Simulation summary

| formula | case | theory | remark | number of electrons transferred per unit area from layer 1 to layer 2 above it [×10¹² cm⁻²] | number of electrons transferred per unit area from layer 2 to layer 3 above it [×10¹² cm⁻²] |
|---|---|---|---|---|---|
| a stack of MoS2, MoS2 and WS2 (bottom to top) in AbA CaC BcB stacking | sites lettered from the bottom, anions in capitals, strained to a common lattice | r2SCAN+rVV10 | not checked against measurements | -1.78 | -2.59 |